[DFT-LDA] Cu-Ni-Co compound CuNi2Co [P4/mmm, no. 123] (remark: doubtful: it includes the strain energy of another functional's geometry): energy of mixing from Ni3Co and Cu3Co in the Pm-3m structure = 36.55 meV/atom